PBEsol gives InAg2Y3(110) surface (P4/mmm) (slab thickness = 5.1 Å) a work function of 3.39 eV. HSE06 predicts that GaCo2Nb2As (I-42d) has a calculated band gap of 1.13 eV. r2SCAN gives Sn2InAu8(100) surface (C2/m) (slab thickness = 22.1 Å) a density of states within about 0.2 eV of the Fermi level of 0.335 states/eV per atom. PBEsol predicts that an Al dopant on a Co site in Co2FeF6 (P-31m) (1 of 6 replaced) has a density of states within about 0.4 eV of the Fermi level of 0.706 states/eV per atom, a spin polarisation near the Fermi level of -12.82 %, a net spin moment of the cell of 1.053 μB and a largest spin moment on one atom of 3.477 μB. vdW-DF-cx gives a neutral P vacancy (6-fold site) in Cs3RbAu2P2 (Pm) (32-atom cell, from the pure elements) (remark: doubtful: it includes the strain energy of another functional's geometry) a defect formation energy of 3.10 eV. PBEsol predicts that MgSrSe2 (R-3m) (remark: without LO-TO splitting) has a top optical phonon of 253 cm⁻¹. MACE-MPA-0 (machine-learned potential) predicts that GaTlO2(010) surface (Ima2) (slab thickness = 12.0 Å) has a surface energy of 0.63 J/m². PBEsol gives Pt substituting for Cu in Rh4CuZnGa2 (P4/mmm) (1 in 4) a substitution energy of 0.57 eV. r2SCAN+rVV10 gives AgRbO2(100) surface (Cmcm) (slab thickness = 4.6 Å) a surface energy of 0.25 J/m². r2SCAN gives Si substituting for Ga (site 1 of 3) in In3Ga3As2Sb4 (Pmm2) (1 in 6) a lattice constant a of 4.401 Å, a lattice constant b of 4.395 Å, a lattice constant c of 18.56 Å, a mean distance from the doped site to its 4 nearest neighbours of 2.640 Å and a change in volume per atom of 0.404 %. PBEsol gives NbZnF6 (P312) an elastic constant C33 of 103.2 GPa, an elastic constant C44 of 34.94 GPa, a Poisson's ratio (Hill average) of 0.296, a longitudinal speed of sound in a polycrystal of 4.209 km/s, a transverse speed of sound in a polycrystal of 2.264 km/s and an elastic Debye temperature of 321.1 K. r2SCAN gives AgIrGe2(100) surface (Pmn2_1) (slab thickness = 5.5 Å) a density of states within about 0.2 eV of the Fermi level of 0.475 states/eV per atom.